Calculations on a free-standing (-101) slab of monoclinic (P21/c) HfO2 with 5 cation layers (bare) with r2SCAN+rVV10 (remark: not checked against measurements) yield an effective coordination number in cation layer 1 (counted from the surface, mean of both faces) of 5.0, an effective coordination number in cation layer 2 (counted from the surface, mean of both faces) of 6.8 and an effective coordination number in cation layer 3 (counted from the surface, mean of both faces) of 6.6.